crystal  space group  method  calculated band gap [eV]
FePTe  P2₁/c  WC  0.80